{"formula": "Pca2₁ Hf0.5Zr0.5O2 with 12.5% Ho on cation sites, compensated by vacancies on 3.12% of O sites", "case": "0 GPa, Hf14Zr14Ho4O62 quasirandom supercell, single configuration, single domain, 1-axis on the long axis, 3-axis on the polarization vector as defined from cubic fluorite", "xc": "DFT (LDA)", "remark": "not checked against measurements", "piezoelectric charge constant d31 [pm/V]": 4.3, "piezoelectric charge constant d32 [pm/V]": -3.8, "piezoelectric charge constant d15 [pm/V]": 4.9, "piezoelectric charge constant d24 [pm/V]": 14.2}
{"formula": "wurtzite ZnO co-doped with Na (16.7% of cation sites) and Y (16.7% of cation sites)", "case": "zero stress, one Zn32Na8Y8O48 special quasirandom structure (SQS), single-domain", "xc": "DFT-HSE06", "remark": "the same calculation in r2SCAN+rVV10 missed its lab check; uncertain, as one strain is very soft", "piezoelectric charge constant d31 [pm/V]": -15.2, "piezoelectric charge constant d15 [pm/V]": -8.7}
{"formula": "polar orthorhombic (Pca21) ZrO2 with Mg on 3.12% of the cation sites, compensating vacancies on 1.56% of the O sites and uncompensated vacancies on 3.12% of the O sites", "case": "stress-free, one quasi-random Zr31MgO61 cell, single domain, axis 1 the long one and 3 along the polarization as counted from fluorite", "xc": "r²SCAN+rVV10", "remark": "not checked against measurements", "piezoelectric charge constant d31 [pm/V]": -0.2, "piezoelectric charge constant d32 [pm/V]": -2.7, "piezoelectric charge constant d15 [pm/V]": 0.2, "piezoelectric charge constant d24 [pm/V]": 13.5}